Calculated properties

- LaY3Ag4Te8 (P1): DFT (PBEsol) electron effective mass 0.55 m_e
- tetragonal ordered SrGa₁.₅Al₂.₅ (P-4m2): WC calculated electronic band gap 0.00 eV